{"formula": "Au4 Sc1", "sg": "I4/m", "case": "at the r2SCAN equilibrium geometry", "xc": "LAK + Boltzmann transport with a constant mean free path", "remark": "the same calculation in r2SCAN missed its lab check; a component's sign depends on the scattering that is assumed", "low-field ordinary Hall constant at 295 K for a field applied along the a direction (positive if hole-like) [×10⁻¹⁰ m³/C]": 4.03, "295 K low-field ordinary Hall coefficient (B along c, electrons negative, holes positive) [×10⁻¹⁰ m³/C]": 0.307, "ordinary ⟨RH⟩ (295 K, B → 0, orientation average) [×10⁻¹⁰ m³/C]": 2.79}
{"formula": "Heusler LuPd2In", "sg": "Fm-3m", "xc": "RPBE + Boltzmann transport with electron-phonon scattering", "remark": "the same calculation in r2SCAN missed its lab check on Hall coefficients for a constant mean free path; may not be converged; the functionals disagree on the Hall coefficient's sign", "ordinary RH at 295 K (low-field limit, negative if electron-like) [×10⁻¹⁰ m³/C]": -0.094, "lattice-scattering-limited Hall mobility at 295 K [cm2/V·s]": 0.63}
{"formula": "Bi1 O4 Pd2", "sg": "P-1", "case": "relaxed using the r2SCAN functional, a the shortest axis and c the longest", "xc": "PBEsol + Boltzmann transport with a constant mean free path", "remark": "the same calculation in r2SCAN missed its lab check; it has a gap, or nearly one, in some functional, so may be no metal; a component's sign depends on the scattering that is assumed; so anisotropic that a polycrystal's value can lie far from the mean", "ordinary ⟨RH⟩ (295 K, B → 0, orientation average) [×10⁻¹⁰ m³/C]": -19.1}
{"formula": "Cu2 In1 Zr1", "sg": "Fm-3m", "xc": "r2SCAN + Boltzmann transport with electron-phonon scattering", "remark": "this method missed its lab check on Hall coefficients for a constant mean free path", "ordinary RH at 295 K (low-field limit, negative if electron-like) [×10⁻¹⁰ m³/C]": -2.42, "lattice-scattering-limited Hall mobility at 295 K [cm2/V·s]": 16}